DFT results

YInN₂ (P-3m1, no. 164), under 8 GPa pressure | PET-OMat-S (machine-learned potential) | average volume per atom: 13.2 Å3/atom